Calculated properties

HSE06 gives Re(Ti) in rutile O2Ti (charge 0, spin 3/2, about D2h symmetry, nucleus: Ti with 6 O at 1.92 to 2.00 Å, 2.99 Å from the atom with the most spin, mean of 2 alike) (remark: hardly checked against measurements for such a metal; much of the isotropic part may be the PAW potential's error; the orbital term is left out, and may be large) an isotropic part of the ⁴⁷Ti hyperfine tensor of -2.24 MHz.